| Compound | Symmetry | System | Functional | Remark | Formation energy from the elements [eV per atom] | expt. |
|---|---|---|---|---|---|---|
| Fe8VSr4O17 | No. 5 | - | PBE+U | - | -2.15 | - |
| CuSc2SiN4 | No. 187 | - | PW91 | doubtful: it includes the strain energy of another functional's geometry | -0.73 | - |
| PbCa2 | No. 225 | - | DFT (LDA) | - | -0.61 | PbCa2 (Pnma): formation enthalpy = -51.5 kcal/mol (298 K) |
| AlInCu2Se4 | No. 82 | - | DFT (r2SCAN) | doubtful: it includes the strain energy of another functional's geometry | -0.65 | - |
| InGaSb2 | P3m1 | - | LAK | - | -0.28 | - |
| MoW2VSe8 | No. 187 | - | PBE+D3(BJ) | - | -0.62 | - |
| Ag2H | No. 164 | - | SevenNet-0 (machine-learned potential) | - | 0.13 | - |
| PbAl2SrO6 | No. 155 | - | DFT (PBE) | doubtful: it includes the strain energy of another functional's geometry | -2.25 | - |
| AlScN2 | No. 166 | - | r2SCAN+rVV10 | doubtful: it includes the strain energy of another functional's geometry | -1.83 | - |
| La3Cs3Si2I4 | No. 9 | - | PBE+D3(BJ) | doubtful: it includes the strain energy of another functional's geometry | -0.99 | - |
| ScInO3 | No. 156 | - | DFT (PBEsol) | - | -2.54 | - |
| PdSeS | No. 29 | - | DFT (PBEsol) | doubtful: it includes the strain energy of another functional's geometry | -0.27 | - |
| HgCdBr4 | - | 2D sheet | PET-OMat-S (machine-learned potential) | - | -0.79 | - |
| Mg2GeSiN4 | No. 4 | - | PET-OMat-S (machine-learned potential) | - | -0.93 | - |
| Zn5Mg3S7Se | No. 156 | - | DFT (PBEsol) | - | -1.01 | - |
| NaBH4 | P42/nmc | - | DFT (PBEsol) | - | -0.33 | NaBH4 (Fm-3m): formation enthalpy = -188.6 kJ/mol (298 K) |